Q: What does HSE06 (partly with r2SCAN force constants) + T-matrix and Boltzmann transport give for C-site Au (Au_C) in β-silicon carbide (q = +1, n_def = 1 × 10²⁰ cm⁻³, no scattering by free carriers) (remark: the same calculation in r2SCAN missed its lab check on dopants that give free carriers; rough, as its electronic state depends on the k-points; the force constants are rough)?
A: The mean phonon-defect scattering rate from the mass change alone (2 THz) is 4.8 ns⁻¹, the mean phonon-defect scattering rate from the mass change alone (3 THz) is 68 ns⁻¹, the mean phonon-defect scattering rate from the mass change alone (4 THz) is 860 ns⁻¹, the mean phonon-defect scattering rate from the mass change alone (6 THz) is 130 ns⁻¹, the mean phonon-defect scattering rate from the mass change alone (8 THz) is 66 ns⁻¹ and the mean phonon-defect scattering rate from the mass change alone (12 THz) is 78 ns⁻¹.